First-principles data

orthorhombic Ta2TiW5 (Pmm2) by PBEsol => density of states within about 0.2 eV of the Fermi level 0.893 states/eV per atom, shear modulus (Hill average) 82.66 GPa, Young's modulus (Hill average) 224.1 GPa, Poisson's ratio (Hill average) 0.356, longitudinal speed of sound in a polycrystal 4.684 km/s, transverse speed of sound in a polycrystal 2.216 km/s
trigonal RuIr2 (P-3m1) by SCAN+rVV10 => density of states within about 0.2 eV of the Fermi level 0.799 states/eV per atom, mean Fermi velocity 7.115 10⁵ m/s
Ti3Ag (Pm-3n), -2% biaxial strain in the (001) plane by LDA => density of states within about 0.2 eV of the Fermi level 1.260 states/eV per atom
tetragonal Pd2Ni (I4/mmm), +1% uniaxial strain along [001] by r2SCAN => density of states within about 0.2 eV of the Fermi level 0.902 states/eV per atom, mean Fermi velocity 4.026 10⁵ m/s, spin polarisation near the Fermi level -72.12 %, largest spin moment on one atom 1.066 μB, energy relative to the unstrained cell 0.544 meV/atom, uniaxial stress, positive in tension 1.055 GPa